HfCuLiBr6 (R3, No. 146); HSE06 (remark: doubtful: it includes the strain energy of another functional's geometry); energy relative to the composition-weighted average of Cu2HfBr6 and Li2HfBr6 in their R-3 forms -2.853 meV atom⁻¹